Crystal & Case & Functional & Ba–O(ligand) Wiberg bond index & min. Ba–O(aqua) Wiberg bond order (WBO) & Maximum barium–water bond order (Wiberg) \\
\hline
[Ba(HO₂)(H₂O)₈]+ in water & capped square antiprismatic, singlet, ligand bound by 1 O, protonated at O; ligand, in any protonation state: peroxide & ωB97M-V/SMD//B3LYP-D4 with no outer waters & 0.04 & 0.03 & 0.04 \\